DFT results

ScV3B8 (P6/mmm), neutral Sc vacancy, 48-atom cell by SCAN+rVV10 → density of states within about 0.4 eV of the Fermi energy 0.302 states/eV per atom
Fe3Co2Ni2 (R3m), Pd substituting for Ni (site 2 of 2), 25% Pd by BEEF-vdW → density of states within about 0.4 eV of the Fermi energy 1.171 states/eV per atom, degree of spin polarisation around EF -57.49 %, total spin moment ms of the cell 23.92 Bohr magnetons, max. atomic spin moment ms 2.650 Bohr magnetons
Pt3Au2Cu4 (C2/m), neutral Cu-on-Pt antisite (CuPt) (next to 3 Au, 6 Cu and 3 Pt), 36-atom cell by HSE → density of states within about 0.4 eV of the Fermi energy 0.260 states/eV per atom
Mn6FePt (P4/mmm) by r²SCAN → density of states within about 0.4 eV of the Fermi energy 1.276 states/eV per atom, degree of spin polarisation around EF 19.45 %, max. atomic spin moment ms 3.062 Bohr magnetons
Ta2IrAl3 (P63/mmc), neutral Ir-on-Al antisite (IrAl), 36-atom cell by HSE → density of states within about 0.4 eV of the Fermi energy 0.438 states/eV per atom
Ta2NbWCo2 (Fmm2) by r²SCAN → density of states within about 0.4 eV of the Fermi energy 0.849 states/eV per atom
Ta2NbW2Mo4 (C2/m) by EV93 → density of states within about 0.4 eV of the Fermi energy 0.476 states/eV per atom
Ba2GeTe5 (Cm), neutral Ge vacancy, 32-atom cell by vdW-DF → density of states within about 0.4 eV of the Fermi energy 0.225 states/eV per atom
Yb5Cu2Cd (Fmmm), substitutional Lu on the Yb site (LuYb) (3-fold site), 1 in 20 by GGA-PBEsol (remark: doubtful) → density of states within about 0.4 eV of the Fermi energy 5.222 states/eV per atom
2H-TaS2 (P63/mmc), I substituting for S, 1 in 16 by r2SCAN+D3(BJ) (remark: doubtful: the cells may differ in a second way, such as a distortion that only some of them made, so their differences needn't come from the stated change) → density of states within about 0.4 eV of the Fermi energy 0.464 states/eV per atom
Y2Ni4AlGe3 (P-4m2) by GGA-PBEsol → density of states within about 0.4 eV of the Fermi energy 0.607 states/eV per atom
Hf2TiCrN4 (I-4m2), neutral Cr vacancy, 32-atom cell by HSE → density of states within about 0.4 eV of the Fermi energy 0.208 states/eV per atom, degree of spin polarisation around EF 0.90 %, max. atomic spin moment ms 2.988 Bohr magnetons
Ti2Pt2S3Se5 (Pm) by r2SCAN+D3(BJ) (remark: doubtful: the average over energy may be far from the value at the Fermi level itself, and can even change the other way) → density of states within about 0.4 eV of the Fermi energy 0.205 states/eV per atom
HfTi4NbN6 (Pm) by HSE → density of states within about 0.4 eV of the Fermi energy 0.315 states/eV per atom
Ti6CN2 (P42/mnm), P substituting for N, 1 in 8 by HSE → density of states within about 0.4 eV of the Fermi energy 0.378 states/eV per atom
Ta6AlGe (Pm-3), substitutional In on the Ge site (InGe), 1 in 4 by HSE → density of states within about 0.4 eV of the Fermi energy 0.801 states/eV per atom